[DFT (PBE)] Mg2GeZnO4 (P2/m) (remark: doubtful: the cell and its end members may not have kept one structure): E_mix (ref. Mg3ZnO4 and Ge3ZnO4, both Cmmm) = 59.12 meV atom⁻¹